Calculated properties

[HSE06] PbScBa2O6 [Fm-3m], point defect V_{Ba}[0], 30-atom cell: density of states within about 0.4 eV of the Fermi level = 0.736 states/eV per atom
[rSCAN] ordered VMoSi3.5Ge0.5 [Cm]: density of states within about 0.4 eV of the Fermi level = 0.310 states/eV per atom
[r²SCAN] PtNi5Co4 [Amm2]: density of states within about 0.4 eV of the Fermi level = 0.877 states/eV per atom, spin polarisation near the Fermi level = -66.63 %, shear modulus (Hill average) = 89.18 GPa, Young's modulus (Hill average) = 236.0 GPa, largest spin moment on one atom = 2.019 μB, energy of mixing from Co2Pt3 and Co2Ni3 in the I4/mmm structure = -1.973 meV/atom
[HSE06] Cu5AgPd2 [I4/mmm], point defect Ag_{Cu}[0] (next to 2 Ag, 6 Cu and 4 Pd), 32-atom cell: density of states within about 0.4 eV of the Fermi level = 0.229 states/eV per atom
[mTASK] ordered Zr0.5Ti0.5AsTe [Imm2], point defect Zr_{Ti}[0], 30-atom cell: density of states within about 0.4 eV of the Fermi level = 0.176 states/eV per atom
[HSE06] Nb3Se4 [P63/m]: density of states within about 0.4 eV of the Fermi level = 0.305 states/eV per atom
[MS0] W2Nb5 [I4/mmm], point defect V_{W}[0], 35-atom cell: density of states within about 0.4 eV of the Fermi level = 1.057 states/eV per atom
[r²SCAN] Sr5As3 [P63/mcm], Si substituting for As, 1 in 12: density of states within about 0.4 eV of the Fermi level = 0.240 states/eV per atom
[HSE12s] CsCl-type PdMn: density of states within about 0.4 eV of the Fermi level = 0.358 states/eV per atom, largest spin moment on one atom = 4.654 μB; vs lab value: PdMn (P4/mmm): ordered moment = 4.4 μB (for Mn, neutron diffraction)
[GGA-PBEsol] Zr5C4O [C2/m], point defect Si_{C} (site 1 of 2), 1 in 12: density of states within about 0.4 eV of the Fermi level = 0.289 states/eV per atom
[HSE12s] LaRhGa6 [P4/mmm], neutral Rh vacancy, 32-atom cell: density of states within about 0.4 eV of the Fermi level = 0.271 states/eV per atom
[HSE06] Sn2Rh3Y [P6mm]: density of states within about 0.4 eV of the Fermi level = 0.240 states/eV per atom
[LDA] RuNi2Ga3 [P4/mmm]: density of states within about 0.4 eV of the Fermi level = 0.449 states/eV per atom
[GFN1-xTB (tight binding)] anti-CdI2-type dititanium oxide [P-3m1], point defect Bi_{Ti}, 1 in 18 (remark: doubtful: it relaxed to a cell whose proportions differ from the given one's by over 8%): density of states within about 0.4 eV of the Fermi level = 2.747 states/eV per atom
[HSE06] WTaTi [P3m1], point defect Mn_{Ta}, 1 in 9: density of states within about 0.4 eV of the Fermi level = 0.751 states/eV per atom
[r²SCAN] Cu7Au5 [C2/m]: density of states within about 0.4 eV of the Fermi level = 0.273 states/eV per atom
[r²SCAN] molybdenum mononitride [P3m1], point defect Zr_{Mo}, 1 in 18: density of states within about 0.4 eV of the Fermi level = 0.530 states/eV per atom
[GGA-PBEsol] PtNi3 [P63/mmc], Li substituting for Ni, 1 in 18: density of states within about 0.4 eV of the Fermi level = 1.518 states/eV per atom, spin polarisation near the Fermi level = -54.52 %, net spin moment of the cell = 13.53 μB, largest spin moment on one atom = 0.717 μB
[N12] ordered PtSSe0.5Te0.5 [Cm], point defect Cu_{i}[0], 36-atom cell: density of states within about 0.4 eV of the Fermi level = 0.297 states/eV per atom
[r2SCAN+SOC] CoMoTi2 [Fm-3m], point defect Hf_{Ti}, 1 in 16: density of states within about 0.4 eV of the Fermi level = 0.886 states/eV per atom
[r²SCAN] Ru2Zr3Si4 [C2/m], point defect H_{i}[0], 27-atom cell: density of states within about 0.4 eV of the Fermi level = 0.470 states/eV per atom
[r²SCAN] Pd4Hf3Mg [P4/mmm], point defect V_{Hf}[0] (site 3 of 3), 32-atom cell: density of states within about 0.4 eV of the Fermi level = 0.645 states/eV per atom
[r2SCAN+SOC] Ga4In4Mg [I4/mmm], point defect He_{i}[0], 27-atom cell (remark: doubtful): density of states within about 0.4 eV of the Fermi level = 0.354 states/eV per atom
[HSE06] In9Ag3Ni2Pd [P3m1]: density of states within about 0.4 eV of the Fermi level = 0.240 states/eV per atom
[WC] AlCo4La [P-6m2]: density of states within about 0.4 eV of the Fermi level = 1.179 states/eV per atom, spin polarisation near the Fermi level = -54.61 %, largest spin moment on one atom = 1.343 μB
[r2SCAN+SOC] Pd4LaCa3 [P4/mmm]: density of states within about 0.4 eV of the Fermi level = 0.352 states/eV per atom
[GGA-PBEsol] Al9Mo3Ti4 [P4/mmm], point defect W_{Ti} (site 2 of 3), 1 in 8: density of states within about 0.4 eV of the Fermi level = 0.614 states/eV per atom
[HSE06] D03 GaFe3, point defect Sc_{Ga}, 25% Sc: density of states within about 0.4 eV of the Fermi level = 0.426 states/eV per atom, spin polarisation near the Fermi level = -41.08 %, net spin moment of the cell = 31.54 μB, largest spin moment on one atom = 2.985 μB
[LDA] ScMnFe4 [F-43m]: density of states within about 0.4 eV of the Fermi level = 1.242 states/eV per atom, spin polarisation near the Fermi level = 14.59 %, largest spin moment on one atom = 3.293 μB
[r²SCAN] Zn4Au3MgBa2 [P-4m2], point defect Cd_{Mg}, 1 in 4: density of states within about 0.4 eV of the Fermi level = 0.492 states/eV per atom
[HISS] hexagonal C40 titanium disilicide, point defect Cd_{Si}, 5.56% Cd: density of states within about 0.4 eV of the Fermi level = 0.339 states/eV per atom
[GGA-PBEsol] AlPtW [I-4m2], point defect C_{i}[0], 24-atom cell: density of states within about 0.4 eV of the Fermi level = 0.518 states/eV per atom